Computed values

TiFeNiSn intermetallic (F4̄3m, #216) was studied in DFT-r2SCAN, where its unscreened plasma energy of free electrons equals 3.25 eV, its lowest plasmon equals 15.54 eV, its sunlight absorbed by an opaque piece equals 49 %, its daylight through a 10 nm film equals 23 % and its mean interband ε2 from 800 to 2500 nm equals 27. La₂Cu₄InAl₃ intermetallic (P4̄m2, #115) was studied in DFT-r2SCAN, where its unscreened plasma energy of free electrons equals 4.74 eV, its least unscreened plasma energy over polarisations equals 4.24 eV, its lowest plasmon equals 12.78 eV, its plasmonic quality −ε1/ε2 at 633 nm equals 0.05, its sunlight absorbed by an opaque piece equals 38 % and its daylight through a 10 nm film equals 32 %. Within r2SCAN+rVV10, As1 Pt3 Te4 Y8 (R3̄m, #166) is found to have a unscreened plasma energy of free electrons of 2.19 eV, a least unscreened plasma energy over polarisations of 1.90 eV, a lowest plasmon of 14.54 eV, a sunlight absorbed by an opaque piece of 60 %, a daylight through a 10 nm film of 56 % and a width of hyperbolic range of 0.00 eV. Within DFT-r2SCAN, HfRhPdIn intermetallic (F4̄3m, #216) is found to have a unscreened plasma energy of free electrons of 4.87 eV, a lowest plasmon of 13.24 eV, a sunlight absorbed by an opaque piece of 46 %, a daylight through a 10 nm film of 41 % and a mean interband ε2 from 800 to 2500 nm of 26. Within DFT-r2SCAN, VCoIrZn intermetallic (F4̄3m, #216) is found to have a unscreened plasma energy of free electrons of 2.42 eV, a lowest plasmon of 15.85 eV, a sunlight absorbed by an opaque piece of 42 %, a daylight through a 10 nm film of 9 % and a mean interband ε2 from 800 to 2500 nm of 32. Within DFT-r2SCAN, MnRhAu₂ intermetallic (P4/mmm, #123) is found to have a unscreened plasma energy of free electrons of 4.79 eV, a least unscreened plasma energy over polarisations of 4.47 eV, a lowest plasmon of 21.71 eV, a plasmonic quality −ε1/ε2 at 633 nm of 0.06, a sunlight absorbed by an opaque piece of 38 % and a daylight through a 10 nm film of 17 %. Within DFT-r2SCAN, Zr₃Co₂Ir intermetallic (Cmmm, #65) is found to have a unscreened plasma energy of free electrons of 4.36 eV, a least unscreened plasma energy over polarisations of 3.69 eV, a lowest plasmon of 14.91 eV, a sunlight absorbed by an opaque piece of 47 %, a daylight through a 10 nm film of 25 % and a width of hyperbolic range of 0.00 eV. Within DFT-r2SCAN, Sc6C2NS2 (C2/m) is found to have a unscreened plasma energy of free electrons of 2.67 eV, a least unscreened plasma energy over polarisations of 2.25 eV, a lowest plasmon of 12.51 eV, a sunlight absorbed by an opaque piece of 64 %, a daylight through a 10 nm film of 41 % and a width of hyperbolic range of 0.00 eV. Ti₃NbMn₂ intermetallic (P4/mmm, #123) was studied in DFT-r2SCAN, where its unscreened plasma energy of free electrons equals 4.94 eV, its least unscreened plasma energy over polarisations equals 3.35 eV, its lowest plasmon equals 10.07 eV, its sunlight absorbed by an opaque piece equals 40 %, its daylight through a 10 nm film equals 20 % and its width of hyperbolic range equals 0.00 eV. Within DFT-r2SCAN, La3MgCu3 (Cmcm) is found to have a unscreened plasma energy of free electrons of 2.82 eV, a least unscreened plasma energy over polarisations of 2.66 eV, a lowest plasmon of 11.51 eV, a plasmonic quality −ε1/ε2 at 633 nm of 0.67, a sunlight absorbed by an opaque piece of 34 % and a daylight through a 10 nm film of 30 %. Y₂RuPt intermetallic (P4/mmm, #123) was studied in DFT-r2SCAN, where its unscreened plasma energy of free electrons equals 4.05 eV, its least unscreened plasma energy over polarisations equals 3.38 eV, its lowest plasmon equals 11.97 eV, its plasmonic quality −ε1/ε2 at 633 nm equals 0.27, its sunlight absorbed by an opaque piece equals 39 % and its daylight through a 10 nm film equals 31 %. SrCa₅Ag₆ intermetallic (P2/m, #10) was studied in DFT-r2SCAN, where its unscreened plasma energy of free electrons equals 5.64 eV, its least unscreened plasma energy over polarisations equals 5.55 eV, its lowest plasmon equals 7.14 eV, its plasmonic quality −ε1/ε2 at 633 nm equals 0.57, its sunlight absorbed by an opaque piece equals 31 % and its daylight through a 10 nm film equals 47 %.